At the r2SCAN with spin–orbit coupling level, K2Ag2SnSe4 in P2/c shows a valence spin splitting of 0.00 meV, a valence spin splitting coefficient α of 0.00 eV Å, a conduction spin splitting of 0.00 meV and a conduction spin splitting coefficient α of 0.00 eV Å. According to r2SCAN with spin–orbit coupling, Hf2ON2 in Cc has a valence spin splitting of 28 meV and a conduction spin splitting of 51 meV.